- unsupported 6-cation-layer (111) slab cleaved from ferroelectric o-HfO2 (Pca21), polar axis c, with 1 × (OH⁻ added on the positive face and H⁺ added on the negative face), doped with 1 Si for Hf per 45 Å² cell, dopants in the outermost cation layer at the polarization's negative face: one-shot HSE06 on r2SCAN+rVV10 orbitals and geometries (remark: not checked against measurements; includes a lasting rearrangement of the host) Si solution energy E_sol (α-cristobalite as source, monoclinic HfO2 as by-product) 0.991 eV per Si
- (100)-oriented freestanding β-Ga2O3 (C2/m) film 6 cation layers thick, indexed on a 12.2 × 3.0 × 5.8 Å cell, 2×1 cell, bare, doped with 1 Si for Ga and 1 N for O per 35 Å² cell, dopants in the middle layers: r2SCAN on r2SCAN+rVV10 geometries (remark: not checked against measurements) solution energy (taking up α-cristobalite and NH3 and giving off β-Ga2O3 and H2O) 2.211 eV per Si, doping-induced change in vacuum-level offset (absolute value) 0.70 eV
- unsupported 6-cation-layer (111) slab cleaved from ferroelectric o-ZrO2 (Pca21), P ∥ c, 1×2 lateral cell, 2 OH⁻ on the positive end and 2 H⁺ on the negative end, 1 Zr replaced by Si per 92 Å² cell, dopants in the central layers: r2SCAN+rVV10 (remark: not checked against measurements) Si solution energy E_sol (α-cristobalite as source, monoclinic ZrO2 as by-product) 2.073 eV per Si
- freestanding (001)-oriented antipolar Pbca Hf0.5Zr0.5O2 thin film with a thickness of 6 cation layers, indexed on a 10.0 × 5.2 × 5.1 Å cell, Hf and Zr in alternate planes, bare, doped with 1 Si for Hf per 53 Å² cell, dopants in the second cation layer: one-shot HSE06 on r2SCAN+rVV10 orbitals and geometries (remark: not checked against measurements) Si solution energy E_sol (α-cristobalite as source, monoclinic HfO2 as by-product) 0.795 eV per Si